We ran DFT (r2SCAN) on Hf6NO [R-3] and found that its formation energy from the elements is -1.3 eV atom⁻¹.

When monoclinic La1 Na2 S3 Te1 Y1 [Pm, monoclinic] is calculated with optB88-vdW (remark: doubtful: it includes the strain energy of another functional's geometry), the formation energy from the elements is -1.9 eV atom⁻¹.

When tetragonal Al6 Co1 Cu2 Ru3 [I4mm, tetragonal] is calculated with DFT (PBEsol), the formation energy from the elements is -0.5 eV atom⁻¹.

When tetragonal C1 Si4 [I41/amd, tetragonal] is calculated with hybrid DFT (HSE06) (remark: doubtful: it includes the strain energy of another functional's geometry), the formation energy from the elements is 0.3 eV atom⁻¹.

We ran hybrid DFT (HSE06) on orthorhombic Ge2 Hf1 O8 Ti1 [Imm2, orthorhombic] and found that its formation energy from the elements is -2.5 eV atom⁻¹.

We ran DFT (PBEsol) on orthorhombic Ca2 O1 S3 Zn2 [Pmm2, orthorhombic] and found that its formation energy from the elements is -1.4 eV atom⁻¹.

We ran PET-MAD-S 1.6 (machine-learned potential) on Pd4Cu3InSn [Cm] and found that its formation energy from the elements is -0.3 eV atom⁻¹.

When PtPdTeSe3 [Pc] is calculated with DFT (r2SCAN) (remark: doubtful: it includes the strain energy of another functional's geometry), the formation energy from the elements is -0.3 eV atom⁻¹.

We ran hybrid DFT (HSE06) on Ba2In2O5 [P4/mmm] and found that its formation energy from the elements is -2.1 eV atom⁻¹.

We ran r²SCAN+rVV10 on orthorhombic In4 Ir1 Sr1 [Pmma, orthorhombic] (remark: doubtful: it includes the strain energy of another functional's geometry) and found that its formation energy from the elements is -0.5 eV atom⁻¹.

When Cs2RuF2Br4 [I4/mmm] is calculated with hybrid DFT (HSE06), the formation energy from the elements is -1.7 eV atom⁻¹.

We ran LAK on tetragonal Ca1 Cl4 Cs2 [I4/mmm, tetragonal] (remark: doubtful: it includes the strain energy of another functional's geometry) and found that its formation energy from the elements is -2.6 eV atom⁻¹.

When tetragonal Pt4 Rh5 [I4/mmm, tetragonal] is calculated with hybrid DFT (HSE06) (remark: doubtful: it includes the strain energy of another functional's geometry), the formation energy from the elements is 0.0 eV atom⁻¹.

We ran r²SCAN+rVV10 on trigonal Ba1 Fe1 O6 Te1 [P312, trigonal] (remark: doubtful: it includes the strain energy of another functional's geometry) and found that its formation energy from the elements is -1.8 eV atom⁻¹.

We ran r²SCAN+D3(BJ)+SOC on RbHg2InTe4 [I222] and found that its formation energy from the elements is -0.5 eV atom⁻¹.

We ran DFT (PBEsol) on monoclinic Ag3 Al1 Ga1 Pt1 [Pm, monoclinic] and found that its formation energy from the elements is -0.3 eV atom⁻¹.

When orthorhombic In1 Lu1 Pd6 Sc3 Y1 [Imm2, orthorhombic] is calculated with hybrid DFT (HSE06), the formation energy from the elements is -1.0 eV atom⁻¹.

When trigonal Al1 Cl6 Cs2 Li1 [P-3m1, trigonal] is calculated with BLYP (remark: doubtful: it includes the strain energy of another functional's geometry), the formation energy from the elements is -2.0 eV atom⁻¹.

We ran MACE-MPA-0 (machine-learned potential) on Fe5WSi4 [P4/mmm] and found that its formation energy from the elements is -0.4 eV atom⁻¹.

When trigonal Al5 Ni1 Pt3 [P3m1, trigonal] is calculated with PET-OMat-S (machine-learned potential), the formation energy from the elements is -0.7 eV atom⁻¹.

When orthorhombic As2 Fe1 Hf1 Zr5 [Amm2, orthorhombic] is calculated with PET-OMat-S (machine-learned potential), the formation energy from the elements is -0.7 eV atom⁻¹.

When orthorhombic Pd3 Se1 [Cmcm, orthorhombic] is calculated with hybrid DFT (HSE06) (remark: doubtful: it includes the strain energy of another functional's geometry), the formation energy from the elements is -0.4 eV atom⁻¹.

When Ta2WTiC4 [I-4m2] is calculated with hybrid DFT (HSE06) (remark: doubtful: it includes the strain energy of another functional's geometry), the formation energy from the elements is -0.6 eV atom⁻¹.

We ran TM on a two-dimensional (2D) nanosheet of rhombohedral Ta1 Te8 V3 [R-3m, rhombohedral] (1 layer) (remark: doubtful: it includes the strain energy of another functional's geometry) and found that its formation energy from the elements is -0.3 eV atom⁻¹.